Calculated properties

## unsupported 6-cation-layer HfO2 (010) slab cleaved from the monoclinic P21/c phase, biaxially strained by +3%, no adsorbates
r2SCAN+rVV10 results
remark: not checked against measurements
layer-averaged cation Bader charge (cation layer 1 from the surface, mean of top and bottom): 2.62 e
layer-averaged cation Bader charge (cation layer 2 from the surface, mean of top and bottom): 2.65 e
layer-averaged cation Bader charge (cation layer 3 from the surface, mean of top and bottom): 2.66 e